DFT results

amorphous InGaO_x (In/Ga = 1/2), O atom (bonded to 1 In and 2 Ga at 1.83 to 2.15 Å), pristine structure from quench run 3 by LAK on r²SCAN geometries (remark: such values missed their lab check; a learned potential made the glass) => oxygen-17 quadrupolar coupling C_Q 5.49 MHz
amorphous mixed oxide of indium, gallium and zinc in the atomic proportions 5:1:6, O atom (bonded to 1 In and 2 Zn; 3.97 Å from the defect) at interstitial H (charge +1; as a hydroxyl; nearest metals In at 2.4 Å, Zn at 2.5 Å, In at 2.6 Å, In at 2.7 Å and In at 3.0 Å) by DFT (r2SCAN) (remark: such values missed their lab check; a learned potential made the glass) => oxygen-17 quadrupolar coupling C_Q -3.19 MHz, η (EFG) 0.77
amorphous mixed oxide of indium, gallium and zinc in the atomic proportions 3:2:1, O atom (bonded to 2 In and 2 Ga; 3.22 Å from the defect) at an O vacancy (charge +2; the missing O was bonded to 1 In and 2 Ga; nearest metals Ga at 1.9 Å, Ga at 2.1 Å, In at 2.1 Å, In at 3.3 Å and Ga at 3.5 Å) by HSE06 on r²SCAN geometries (remark: such values missed their lab check; a learned potential made the glass; includes a lasting rearrangement of the glass) => oxygen-17 quadrupolar coupling C_Q 2.99 MHz
amorphous InZnO_x (In/Zn = 2/1), O atom (neighbours In at 2.02 Å (which has 4 O), In at 2.08 Å (5 O), In at 2.32 Å (6 O), In at 2.44 Å (6 O); 2.48 Å from the defect) at an O vacancy (charge +2; the missing O was bonded to 3 In; nearest metals In at 2.3 Å, In at 2.3 Å, In at 2.4 Å, Zn at 3.1 Å and In at 3.6 Å) by DFT (r2SCAN) (remark: such values missed their lab check; a learned potential made the glass) => oxygen-17 quadrupolar coupling C_Q -2.60 MHz, η (EFG) 0.73
amorphous Ga-Zn oxide (Ga:Zn = 1:5), O atom (bonded to 2 Ga and 1 Zn; 2.86 Å from the defect) at an O vacancy (charge +2; the missing O was bonded to 1 Ga and 3 Zn; nearest metals Zn at 2.2 Å, Zn at 2.4 Å, Zn at 2.8 Å, Ga at 2.9 Å and Ga at 3.1 Å) by LAK on r²SCAN geometries (remark: such values missed their lab check; a learned potential made the glass; includes a lasting rearrangement of the glass; the sign means little, as η is near 1) => oxygen-17 quadrupolar coupling C_Q 4.58 MHz
amorphous In-Ga-Zn oxide (In:Ga:Zn = 1:3:6), O atom (bonded to 1 In, 1 Ga and 1 Zn; 1.97 Å from the defect) at interstitial H (charge +1; as a hydroxyl; nearest metals Zn at 2.4 Å, Zn at 2.4 Å, Zn at 2.6 Å, Ga at 2.8 Å and Zn at 2.8 Å) by HSE06 on r²SCAN geometries (remark: such values missed their lab check; a learned potential made the glass; includes a lasting rearrangement of the glass) => oxygen-17 quadrupolar coupling C_Q 3.62 MHz
amorphous InZnO_x (In/Zn = 1/2), O atom (bonded to 3 In and 1 Zn; 3.78 Å from the defect) at an O vacancy holding one H (charge -1; as H on metal; the missing O was bonded to 3 In and 1 Zn; nearest metals In at 2.2 Å, In at 2.2 Å, Zn at 2.3 Å, In at 2.3 Å and In at 3.1 Å) by HSE06 on r²SCAN geometries (remark: such values missed their lab check; a learned potential made the glass; it may ionize in a larger cell; metals trap two of the electrons, and in HSE06 such forms are almost never as stable as charge +1) => oxygen-17 quadrupolar coupling C_Q 3.70 MHz
amorphous InGaO_x (In/Ga = 3/1), O atom (bonded to 2 In and 1 Ga at 1.79 to 2.13 Å), pristine structure from quench run 5 by r²SCAN with semicore states (remark: such values missed their lab check; a learned potential made the glass) => oxygen-17 quadrupolar coupling C_Q 5.56 MHz
amorphous In-Ga-Zn oxide (In:Ga:Zn = 3:1:1), O atom (bonded to 3 In; 2.81 Å from the defect) at an O vacancy holding two H (charge 0; as two H on metals; the missing O was bonded to 2 In and 1 Ga; nearest metals In at 1.8 Å, Ga at 2.0 Å, In at 2.9 Å, Zn at 3.1 Å and In at 3.3 Å) by LAK on r²SCAN geometries (remark: such values missed their lab check; a learned potential made the glass; includes a lasting rearrangement of the glass) => oxygen-17 quadrupolar coupling C_Q 3.06 MHz
amorphous GaZnO_x (Ga/Zn = 1/2), O atom (bonded to 2 Ga and 1 Zn; 3.91 Å from the defect) at an O vacancy (charge +2; the missing O was bonded to 3 Zn; nearest metals Zn at 2.1 Å, Zn at 2.7 Å, Zn at 2.7 Å, Ga at 3.2 Å and Zn at 3.3 Å) by HSE06 on r²SCAN geometries (remark: such values missed their lab check; a learned potential made the glass; includes a lasting rearrangement of the glass) => oxygen-17 quadrupolar coupling C_Q 5.47 MHz
amorphous mixed oxide of indium, gallium and zinc in the atomic proportions 10:1:1, O atom (bonded to 3 In; 3.41 Å from the defect) at an O vacancy with one H 2.1 Å away (charge -1; as H on metal; the missing O was bonded to 3 In and 1 Zn; the metals nearest to the vacant site are In at 1.6 Å, In at 1.8 Å, Zn at 2.4 Å, In at 2.8 Å and In at 3.5 Å) by DFT (r2SCAN) (remark: such values missed their lab check; a learned potential made the glass; it may ionize in a larger cell; metals trap two of the electrons, and in HSE06 such forms are almost never as stable as charge +1; the sign means little, as η is near 1) => oxygen-17 quadrupolar coupling C_Q 5.88 MHz, η (EFG) 0.97
low-density a-InGaZnO4 model with ρ = 5.53 g·cm⁻³, O atom (bonded to 3 Ga; 2.50 Å from the defect) at an O vacancy with one H 4.3 Å away (charge +1; as H on metal; the missing O was bonded to 3 Ga and 1 Zn; the metals nearest to the vacant site are Ga at 2.1 Å, Zn at 2.2 Å, Ga at 2.4 Å, Ga at 2.5 Å and Ga at 3.1 Å) by DFT (r2SCAN) (remark: such values missed their lab check; a learned potential made the glass; the structure isn't a minimum in HSE06) => oxygen-17 quadrupolar coupling C_Q 5.56 MHz, η (EFG) 0.72
amorphous mixed oxide of indium, gallium and zinc in the atomic proportions 1:4:1, O atom (bonded to 1 In, 1 Ga and 1 Zn; to 1 In, 2 Ga and 1 Zn without the defect; 3.85 Å from the defect) at interstitial H (charge -1; as a hydroxyl; nearest metals Ga at 2.5 Å, In at 2.7 Å, In at 2.8 Å, In at 3.2 Å and Ga at 3.2 Å) by HSE06 on r²SCAN geometries (remark: such values missed their lab check; a learned potential made the glass; metals trap two of the electrons, and in HSE06 such forms are almost never as stable as charge +1; the sign means little, as η is near 1) => oxygen-17 quadrupolar coupling C_Q 4.98 MHz
amorphous In-Ga oxide (In:Ga = 1:5), O atom (bonded to 1 In and 2 Ga; 2.96 Å from the defect) at an O vacancy (charge 0; the missing O was bonded to 3 Ga; nearest metals Ga at 1.4 Å, Ga at 1.7 Å, Ga at 2.8 Å, Ga at 3.1 Å and Ga at 3.3 Å) by HSE06 on r²SCAN geometries (remark: such values missed their lab check; a learned potential made the glass; includes a lasting rearrangement of the glass) => oxygen-17 quadrupolar coupling C_Q 6.82 MHz
amorphous In-Ga-Zn oxide (In:Ga:Zn = 2:3:1), O atom (bonded to 1 In and 2 Ga; 2.71 Å from the defect) at an O vacancy holding one H (charge +1; as H on metal; the missing O was bonded to 2 In and 1 Ga; nearest metals Ga at 1.9 Å, In at 1.9 Å, In at 2.5 Å, Ga at 2.9 Å and Zn at 3.0 Å) by DFT (r2SCAN) (remark: such values missed their lab check; a learned potential made the glass) => oxygen-17 quadrupolar coupling C_Q 5.97 MHz, η (EFG) 0.15
amorphous-phase In2O3, O atom (bonded to 4 In; 3.93 Å from the defect) at interstitial H (charge -1; as H on metal; nearest metals In at 1.9 Å, In at 2.0 Å, In at 2.8 Å, In at 3.0 Å and In at 3.3 Å) by HSE06 on r²SCAN geometries (remark: such values missed their lab check; a learned potential made the glass; usually not the lowest form at this charge) => oxygen-17 quadrupolar coupling C_Q -1.98 MHz
amorphous In-Ga oxide (In:Ga = 1:1), O atom (bonded to 2 In and 1 Ga; 3.72 Å from the defect) at an O vacancy holding one H (charge -1; as H on metal; the missing O was bonded to 3 In and 1 Ga; nearest metals In at 1.6 Å, Ga at 1.7 Å, In at 2.4 Å, In at 2.4 Å and Ga at 3.6 Å) by HSE06 on r²SCAN geometries (remark: such values missed their lab check; a learned potential made the glass; metals trap two of the electrons, and in HSE06 such forms are almost never as stable as charge +1) => oxygen-17 quadrupolar coupling C_Q 4.78 MHz
amorphous InGaO_x (In/Ga = 2/1), O atom (bonded to 3 In and 1 Ga; 3.65 Å from the defect) at interstitial H (charge +1; as a hydroxyl; nearest metals In at 2.3 Å, Ga at 2.4 Å, Ga at 2.7 Å, In at 3.0 Å and In at 3.2 Å) by DFT (r2SCAN) (remark: such values missed their lab check; a learned potential made the glass) => oxygen-17 quadrupolar coupling C_Q 3.11 MHz, η (EFG) 0.72
amorphous GaZnO_x (Ga/Zn = 1/1), O atom (bonded to 2 Ga and 2 Zn at 1.89 to 2.13 Å), pristine structure from quench run 6 by r²SCAN with semicore states (remark: such values missed their lab check; a learned potential made the glass) => oxygen-17 quadrupolar coupling C_Q 2.61 MHz
amorphous GaZnO_x (Ga/Zn = 2/1), O atom (bonded to 2 Ga and 1 Zn; 3.90 Å from the defect) at interstitial H (charge -1; as a hydroxyl; nearest metals Ga at 2.4 Å, Zn at 2.4 Å, Zn at 2.5 Å, Ga at 3.0 Å and Ga at 3.4 Å) by LAK on r²SCAN geometries (remark: such values missed their lab check; a learned potential made the glass; metals trap two of the electrons; includes a lasting rearrangement of the glass) => oxygen-17 quadrupolar coupling C_Q 5.68 MHz
amorphous mixed oxide of indium, gallium and zinc in the atomic proportions 2:1:2, O atom (bonded to 2 In, 1 Ga and 1 Zn at 1.85 to 2.30 Å), pristine structure from quench run 5 by r²SCAN with semicore states (remark: such values missed their lab check; a learned potential made the glass) => oxygen-17 quadrupolar coupling C_Q -3.49 MHz
amorphous Ga-Zn oxide (Ga:Zn = 5:1), O atom (bonded to 3 Ga; 2.81 Å from the defect) at an O vacancy (charge +2; the missing O was bonded to 3 Ga; nearest metals Ga at 1.9 Å, Ga at 2.2 Å, Ga at 2.3 Å, Ga at 3.0 Å and Ga at 3.5 Å) by LAK on r²SCAN geometries (remark: such values missed their lab check; a learned potential made the glass) => oxygen-17 quadrupolar coupling C_Q 4.19 MHz
amorphous InZnO_x (In/Zn = 5/1), O atom (bonded to 2 In and 2 Zn; to 3 In and 1 Zn without the defect; 3.84 Å from the defect) at an O vacancy holding one H (charge -1; as H on metal; the missing O was bonded to 4 In; nearest metals In at 2.0 Å, In at 2.2 Å, In at 2.3 Å, In at 2.4 Å and Zn at 3.3 Å) by DFT (r2SCAN) (remark: such values missed their lab check; a learned potential made the glass; it may ionize in a larger cell; metals trap two of the electrons, and in HSE06 such forms are almost never as stable as charge +1) => oxygen-17 quadrupolar coupling C_Q -2.23 MHz, η (EFG) 0.48
amorphous mixed oxide of indium, gallium and zinc in the atomic proportions 1:1:2, O atom (bonded to 1 In, 1 Ga and 1 Zn; 3.04 Å from the defect) at interstitial H (charge -1; as H on metal; nearest metals Zn at 1.7 Å, In at 2.0 Å, In at 2.8 Å, Zn at 3.1 Å and Ga at 3.4 Å) by DFT (r2SCAN) (remark: such values missed their lab check; a learned potential made the glass; usually not the lowest form at this charge) => oxygen-17 quadrupolar coupling C_Q 4.35 MHz, η (EFG) 0.32
amorphous In-Ga-Zn oxide (In:Ga:Zn = 1:2:1), O atom (bonded to 2 Ga and 1 Zn; 2.66 Å from the defect) at an O vacancy holding one H (charge -1; as H on metal; the missing O was bonded to 1 In and 2 Ga; nearest metals Ga at 1.9 Å, Ga at 1.9 Å, Zn at 3.0 Å, Ga at 3.1 Å and Ga at 3.2 Å) by LAK on r²SCAN geometries (remark: such values missed their lab check; a learned potential made the glass; it may ionize in a larger cell; metals trap two of the electrons, and in HSE06 such forms are almost never as stable as charge +1; includes a lasting rearrangement of the glass; the sign means little, as η is near 1) => oxygen-17 quadrupolar coupling C_Q -4.94 MHz
amorphous mixed oxide of indium, gallium and zinc in the atomic proportions 2:1:1, O atom (bonded to 2 In, 1 Ga and 1 Zn; 2.71 Å from the defect) at interstitial H (charge -1; as a hydroxyl; nearest metals Ga at 2.4 Å, In at 2.5 Å, Ga at 2.7 Å, Zn at 2.7 Å and In at 2.7 Å) by DFT (r2SCAN) (remark: such values missed their lab check; a learned potential made the glass; metals trap two of the electrons, and in HSE06 such forms are almost never as stable as charge +1; includes a lasting rearrangement of the glass) => oxygen-17 quadrupolar coupling C_Q 1.84 MHz, η (EFG) 0.27
amorphous mixed oxide of indium, gallium and zinc in the atomic proportions 2:1:3, O atom (bonded to 4 In at 2.14 to 2.30 Å), pristine structure from quench run 4 by r²SCAN with semicore states (remark: such values missed their lab check; a learned potential made the glass) => oxygen-17 quadrupolar coupling C_Q 2.26 MHz
amorphous-phase Ga2O3, O atom (bonded to 3 Ga at 1.86 to 1.95 Å) (the higher in coupling of 2 such), pristine structure from quench run 6 by r²SCAN with semicore states (remark: such values missed their lab check; a learned potential made the glass) => oxygen-17 quadrupolar coupling C_Q 6.13 MHz
amorphous InZnO_x (In/Zn = 1/3), O atom (bonded to 2 In and 1 Zn at 1.90 to 2.12 Å), pristine structure from quench run 5 by LAK on r²SCAN geometries (remark: such values missed their lab check; a learned potential made the glass) => oxygen-17 quadrupolar coupling C_Q -2.93 MHz